Q: What does HSE06-D3(BJ)//r²SCAN+rVV10 give for the reaction O-Sn(NMe2)3* → O-Sn(NMe2)(NMeCH2)* + HNMe2 (hydrogen transfer between ligands; following O-H* + Sn(NMe2)4 → O-Sn(NMe2)3* + HNMe2; the grafted Sn is bonded to one O of the surface) on α-cristobalite SiO2(101) with 4.9 single Si-OH groups per nm² (slab model with a 1.63 nm² lateral cell) (remark: not checked against measurements; a lower path may exist; other bonds change too)?
A: The reverse barrier height with respect to the products in their adsorbed state is 2.24 eV.

Q: What does RPBE//r²SCAN+rVV10 give for the etch step F(g) → F (on its neighbour Si), with the surface's Si-Si parted (the first reaction of F• near the Si-Si back bond of (*Si)2SiCl2; once the site has reacted with 1 Cl2) on Si(111) covered by 1 ML Cl (one per top Si atom) (periodic surface cell, 1.15 nm² in area) (remark: r2SCAN+rVV10 missed its lab check on barriers; a barrierless path may exist; an adsorbed atom starts beneath the surface; another bond may react more easily; includes the strain of a crowded layer; its electronic state is in doubt; semilocal DFT tends to lower or remove radicals' barriers; the etchant has already bound at the start; the saddle covers only part of the step; the saddle may be that of another motion)?
A: The energy barrier for the back reaction is 1.23 eV.